crystal	space group	case	theory	remark	result	lab value
FeB-type NiY	-	(010) slab, 4.1 Å slab	PBE	-	surface energy 1.50 J/m2	-
chalcopyrite MgN2Si	-	aluminum-for-silicon substitution (Al_{Si}), 25% Al-doped	r2SCAN	-	net spin moment of the cell 1 μB; largest spin moment on one atom 0.164 μB	-
scheelite-type GeHfO4	-	niobium-for-hafnium substitution (Nb_{Hf}), 1 out of 4	PBE	doubtful	largest spin moment on one atom 0.754 μB	-
AlO6ScY2	R-3, no. 148	(11-20) slab, 5.5 Å slab	PBEsol	-	ionization energy 6.10 eV	-
InN8Sc7	C2/m, no. 12	-	SevenNet-0 (machine-learned potential)	-	energy of formation -1.70 eV/atom	-
AlGaHf5N2Zr	Cm, no. 8	-	PBEsol	-	density of states within about 0.4 eV of the Fermi level 0.508 states/eV per atom; energy of mixing from Hf5ZrAl2N2 and Hf5ZrGa2N2 in the Cm structure 0.566 meV/atom	-
Cd4SSe2Te	Pm, no. 6	arsenic-for-selenium substitution (As_{Se}) (site 2 of 2), +2.25% biaxial strain in the (010) plane ({11-20} of the parent hexagonal lattice), 25% As doping	PBEsol+D3(BJ)	-	theoretical widest gap near the Fermi level 0.221 eV; theoretical gap between filled and empty levels 0.000 eV	-
rutile HfO2	-	(001) slab, 9.6 Å slab	WC	doubtful: it includes the strain energy of another functional's geometry	surface energy 1.89 J/m2	-
CNTiV	P4/mmm, no. 123	(110) slab, 4.1 Å slab	PBEsol	-	density of states within about 0.2 eV of the Fermi level 0.513 states/eV per atom	-
As3Ga5InP3	P31m, no. 157	(10-10) slab, 18.1 Å slab	PW91	-	electron affinity 4.08 eV	-
PtTe	R-3m, no. 166	neutral tellurium vacancy (V_{Te}), periodic cell with 28 atoms	PBEsol	-	density of states within about 0.4 eV of the Fermi level 0.493 states/eV per atom	-
dhcp Ag	-	(0001) slab, 7.1 Å slab	PW91	doubtful: it includes the strain energy of another functional's geometry	surface energy 0.67 J/m2	Ag (Fm-3m): mean surface energy 1.1 J/m²
YScAlInN4	Pmm2	-	LDA	-	mean electron mass 0.69 m_e	-
O6ReW	P4/mmm, no. 123	neutral rhenium vacancy (V_{Re}), 32-atom supercell, referenced to the pure elements	PBEsol	doubtful: it includes the strain energy of another functional's geometry	defect formation energy 12.79 eV	-
TiSiC2	P3m1	P substituting for C (site 8 of 8), 1 in 24	PBE	-	net spin moment of the cell 0.999 μB; largest spin moment on one atom 0.127 μB	-
AlCHfNb	P-3m1, no. 164	-	PBEsol	-	density of states within about 0.4 eV of the Fermi level 0.341 states/eV per atom	-